Simulation summary

Formula; Symmetry; measured; Method; Result
HgF2; P4_2/mnm, No. 136; HgF2 (Fm-3m): cohesive energy = 2.25 eV per atom (heats of formation); r2SCAN; "density 7.91 g/cm^3; decomposition energy (negative if stable) 50 meV per atom; energy of cohesion 2.30 eV/atom"
LiBiO3; R-3; -; r2SCAN; "density 7.03 g/cm^3; decomposition energy (negative if stable) 45 meV per atom; energy of cohesion 3.75 eV/atom"
Hf5N4; P-3m1, No. 164; -; r²SCAN+D4; "density 13.68 g/cm^3; decomposition energy (negative if stable) 21 meV per atom; D(EF) 0.32 per eV per atom"
Ba2Ti2Fe2As4O; I4/mmm, No. 139; -; r2SCAN; "density 5.83 g/cm^3; decomposition energy (negative if stable) 5 meV per atom; energy of cohesion 4.66 eV/atom; D(EF) 0.38 per eV per atom"